[PBEsol] Ga2In6NAs7 [P1]: Ga8NAs7–In8NAs7 mixing energy (R3 endmembers as reference) = 22.96 meV/atom